interstitial O close to the interfaces between SiO$_{2}$ and both polar basal faces of 4H-SiC (model 3), 0.3 Å into the 4H-SiC from interface 1, the Si face, (0001), of 4H-SiC against SiO2, bonded to 2 Si at charge 0, bonded to 2 Si at charge -2
functional: r²SCAN
remark: one site in one model; the defect moves or rebonds away from this site; its depth differs with its charge; the same calculation in HSE06 missed its lab check
effective correlation energy U (charge -1): -0.42 eV